DFT results

| Formula | Symmetry | System | Method | Result |
|---|---|---|---|---|
| In2NP | P3m1 | -0.75% equibiaxial strain in (0001) | PBEsol | lowest zone-centre optic mode frequency (negative when imaginary) 38.72 cm⁻¹ |
| Zn2MgSe2Te | Imm2 | - | PET-OMat-S (machine-learned potential) | lowest zone-centre optic mode frequency (negative when imaginary) 54.33 cm⁻¹ |
| WMnF6 | R-3 | - | r2SCAN | lowest zone-centre optic mode frequency (negative when imaginary) -113.6 cm⁻¹ |
| AuNa3Te2 | R-3c | - | PBEsol | lowest zone-centre optic mode frequency (negative when imaginary) 40.24 cm⁻¹; one-third of the trace of the high-frequency dielectric tensor 5.802; zero-frequency electronic refractive index (directional average) 2.409; ne − no 0.777 |